DFT results

Task: estimate the r2SCAN+rVV10 with independent particles and HSE06's gap, at long wavelengths result for NbOBrCl (C2) (gap: HSE06, wavelength: 589, thickness: 500).
Answer: long-wave refractive index by independent particles 2.33 and long-wave birefringence by independent particles 0.462

Q: What does HSE06 give for zinc-blende InP (F-43m)?
A: The computed least direct gap is 1.42 eV.
In the lab, it shows a band gap of 1.42 eV (zincblende, direct).